amorphous InGaZnO$_4$, Ga atom (bonded to 4 O; 2.83 Å from the defect) at interstitial H (charge +1; as a hydroxyl; nearest metals Ga at 2.4 Å, Zn at 2.5 Å, In at 2.7 Å, Ga at 2.8 Å and In at 3.1 Å)
functional: LAK on r²SCAN geometries
remark: such values missed their lab check; a learned potential made the glass; the sign means little, as η is near 1
⁷¹Ga NMR quadrupolar coupling parameter C_Q: -15.7 MHz